La2PdAs (space group Cmcm), (110) surface, 8.1 Å film; vdW-DF-cx; work function: 1.87 eV
PtPd3 (space group P-6m2), (11-20) surface, 4.1 Å film; HSEsol; work function: 4.69 eV
MgMo4Ir5 (space group P4/mmm), (101) surface, 11.0 Å film; DFT (LDA); work function: 4.23 eV
La4AsTe3 (space group R-3m), (10-10) surface, 3.8 Å film; DFT (r2SCAN); work function: 3.01 eV
In6GaBi2(001) slab (space group C2/m), slab thickness = 7.9 Å; DFT (LDA); work function: 3.99 eV
V5Al2(001) slab (space group C2/m), slab thickness = 6.6 Å; DFT-PBEsol; work function: 3.60 eV
orthorhombic CrB(100) slab, slab thickness = 8.7 Å; DFT (LDA); work function: 4.65 eV; vs expt.: CrB (Cmcm): work function = 3 eV (thermionic emission)
Ru4FeIr4(101) slab (space group I4/mmm), slab thickness = 10.2 Å; hybrid DFT (HSE06) (remark: doubtful); work function: 4.88 eV
PdCd, (110) slab, approximately 11 Å thick; TM; work function: 4.22 eV
Ti4Al3(0001) slab (space group P6_3/m), slab thickness = 11.2 Å; SG4; work function: 4.25 eV
YNiGa(010) slab (space group Pnma), slab thickness = 6.4 Å; rev-vdW-DF2; work function: 3.95 eV
ScHfIrCu(110) slab (space group F-43m), slab thickness = 9.1 Å; hybrid DFT (HSE06); work function: 3.85 eV
La4CoTe2(100) slab (space group I4/mmm), slab thickness = 7.3 Å; r2SCAN+rVV10; work function: 2.74 eV
La5SiTe4(100) slab (space group I4/m), slab thickness = 10.0 Å; DFT-PBEsol; work function: 2.88 eV
YbGa(110) slab (space group Pm-3m), slab thickness = 10.0 Å; MS-PBEl; work function: 3.00 eV
Zr4CuSe4S4(001) slab (space group F-43m), slab thickness = 10.4 Å; DFT-PBEsol; work function: 4.76 eV
ScMnRh2(110) slab (space group Fm-3m), slab thickness = 8.7 Å; DFT (r2SCAN); work function: 4.14 eV
WCr3Al2C2(11-20) slab (space group P3m1), slab thickness = 7.2 Å; DFT-PBEsol (remark: doubtful); work function: 4.12 eV
Co2Cu2Al (space group R-3m), (10-11) surface, 8.8 Å film; DFT-PBEsol; work function: 4.39 eV
PdAgZn2 (space group Fm-3m), (110) surface, 8.7 Å film; rev-vdW-DF2; work function: 4.93 eV
Hf2WTiO8(010) slab (space group Cmm2), slab thickness = 10.1 Å; DFT-PBEsol; work function: 3.87 eV
Mg3La (space group P63/mmc), (0001) surface, 7.9 Å film; hybrid DFT (HSE06); work function: 3.26 eV
CsCl-type LaAg(110) slab (space group Pm-3m), slab thickness = 15.9 Å; hybrid DFT (HSE06); work function: 2.84 eV
WRh2Cu, (100) slab, thickness ≈ 8 Å, indexed as {110} in the underlying tetragonal cell, Ni substituted for the outermost Cu; DFT-PBEsol; work function: 4.96 eV
Co2Ni3Cu2(100) slab (space group I4mm), slab thickness = 3.7 Å; DFT-PBEsol; work function: 4.53 eV
Y2Cu2Ga(110) slab (space group Cmmm), slab thickness = 3.9 Å; hybrid DFT (HSE06); work function: 2.99 eV
TaWGe2Si2(110) slab (space group P4/mmm), slab thickness = 6.9 Å; DFT-PBEsol; work function: 4.37 eV
GaSe, neutral gallium-on-selenium antisite defect (Ga_Se) in a sheet, cell size N_atoms = 36; DFT (r2SCAN) (remark: doubtful); work function: 4.96 eV
Fe2PdNi6, (001) slab, about 7 Å thick, orientation given in the ordered crystal's axes, with cobalt in place of the outermost nickel; DFT (r2SCAN); work function: 4.17 eV
Sn2Si3C2Ge3(100) slab (space group I-4m2), slab thickness = 5.6 Å; vdW-DF3-opt1 (remark: doubtful: the cells may differ in a second way, such as a distortion that only some of them made, so their differences needn't come from the stated change); work function: 4.91 eV
Co4Cu, (110) film, about 12 Å thick ({210} on the underlying cubic axes), with Pt for the outermost Co; DFT (r2SCAN); work function: 4.78 eV
Sc4Ge2O(100) slab (space group I4/mmm), slab thickness = 10.3 Å; vdW-DF3-opt1; work function: 3.47 eV